Computed values

At the HSE06 ΔSCF on r²SCAN+rVV10 geometries level, a C atom (in a molecule with no bond to the surface; bonded to 3 C) of intact adsorbed benzaldehyde on OH-terminated α-cristobalite SiO2(101) bearing 4.9 single Si–OH groups per square nanometer (adsorbed at an areal density of 0.61/nm²) (remark: its lab check passed, but had no case like this) shows a core-level C 1s binding energy (from the vacuum level of the adsorbate-free surface, calibrated to one measured line) of 290.88 eV.